DFT results

BeNiF6 (R-3) by HSEsol -> computed band gap 3.80 eV